DFT results

With r2SCAN meta-GGA, we obtain for ZrZnAl4 (Cmmm) an ε_1 at 633 nm of -0.72 and an optical dielectric constant (imaginary part, 633 nm) of 42.

With r2SCAN meta-GGA, we obtain for VMoNi4 (C2/m) an ε_1 at 633 nm of 7.3 and an optical dielectric constant (imaginary part, 633 nm) of 34.

Calculations on Sn3CuPt4Ba2 (P-4m2) with r2SCAN meta-GGA yield an ε_1 at 633 nm of -4.0 and an optical dielectric constant (imaginary part, 633 nm) of 15.

Calculations on Zn6Au3Sr2 (P-62m) with r2SCAN meta-GGA yield an ε_1 at 633 nm of -17 and an optical dielectric constant (imaginary part, 633 nm) of 16.

Calculations on Hf6N (P-31c) with r2SCAN meta-GGA yield an ε_1 at 633 nm of 5.7 and an optical dielectric constant (imaginary part, 633 nm) of 19.

With r2SCAN meta-GGA, we obtain for Ti3CO3 (P2_1/m) an ε_1 at 633 nm of -1.2 and an optical dielectric constant (imaginary part, 633 nm) of 5.7.

Calculations on BaSb2As (C2/m) with r2SCAN+rVV10 yield an ε_1 at 633 nm of 13 and an optical dielectric constant (imaginary part, 633 nm) of 13.

With r2SCAN meta-GGA, we obtain for GaZnPdNi (F-43m) an ε_1 at 633 nm of -4.7 and an optical dielectric constant (imaginary part, 633 nm) of 7.9.

Calculations on IrSr3 (Cmcm) with r2SCAN+rVV10 yield an ε_1 at 633 nm of -1.8 and an optical dielectric constant (imaginary part, 633 nm) of 13.

With r2SCAN meta-GGA, we obtain for CoTi3Hf3As2 (P-62m) an ε_1 at 633 nm of 0.20 and an optical dielectric constant (imaginary part, 633 nm) of 19.

With r2SCAN meta-GGA, we obtain for Al4CuPd3Y2 (P-4m2) an ε_1 at 633 nm of -12 and an optical dielectric constant (imaginary part, 633 nm) of 8.5.

Calculations on GaZn3Ba2Ge4 (P-4m2) with r2SCAN meta-GGA yield an ε_1 at 633 nm of 6.8 and an optical dielectric constant (imaginary part, 633 nm) of 22.